In4GaN5 (space group R3m, #160), point defect O(N) (site 5 of 5), 1/15 substitution / r2SCAN meta-GGA / lattice constant a 3.468 Å / lattice constant c 42.74 Å / mean distance from the doped site to its 4 nearest neighbours 2.153 Å / change in volume per atom 0.529 %
Cs2TiF6 (space group Fm-3m), (110) surface, 6.4 Å film / r2SCAN+D3(BJ)-ATM+SOC / electron affinity 2.99 eV
Hf2Mn3Ga (space group P63/mmc), (10-10) surface, 4.2 Å film / HSEsol / theoretical band gap 0.00 eV
MnCoZn2 (space group P4mm, #99), point defect Zn(Mn)⁰, 32 atoms per supercell / r2SCAN meta-GGA / density of states within about 0.4 eV of the Fermi level 0.484 states/eV per atom / spin polarisation near the Fermi level -22.65 % / net spin moment of the cell 6.426 μB / largest spin moment on one atom 3.791 μB